First-principles data

Task: estimate the r²SCAN result for Sc5Mg2Pt2Ag (#127).
Answer: plasma frequency 2.69 eV, rms Fermi velocity 3.19 ×10⁵ m/s, resistivity times mean free path 24.1 ×10⁻¹⁶ Ω m², lowest plasma frequency 1.93 eV, highest plasma frequency 3.77 eV and resistivity times mean free path along best axis 14.9 ×10⁻¹⁶ Ω m²

Q: What does r²SCAN give for V12NiSn3 (#47)?
A: The plasma frequency is 1.21 eV, the rms Fermi velocity is 0.95 ×10⁵ m/s, the resistivity times mean free path is 35.1 ×10⁻¹⁶ Ω m², the lowest plasma frequency is 1.19 eV, the highest plasma frequency is 1.23 eV and the resistivity times mean free path along best axis is 34.3 ×10⁻¹⁶ Ω m².

Q: What does r²SCAN give for Mg5Ir2 (#194)?
A: The plasma frequency is 3.49 eV, the rms Fermi velocity is 4.74 ×10⁵ m/s, the resistivity times mean free path is 22.0 ×10⁻¹⁶ Ω m², the lowest plasma frequency is 2.69 eV, the highest plasma frequency is 4.70 eV and the resistivity times mean free path along best axis is 13.4 ×10⁻¹⁶ Ω m².

Q: What does r²SCAN give for LaPtAg (#63)?
A: The plasma frequency is 4.00 eV, the rms Fermi velocity is 5.33 ×10⁵ m/s, the resistivity times mean free path is 17.2 ×10⁻¹⁶ Ω m², the lowest plasma frequency is 3.54 eV, the highest plasma frequency is 4.34 eV and the resistivity times mean free path along best axis is 14.9 ×10⁻¹⁶ Ω m².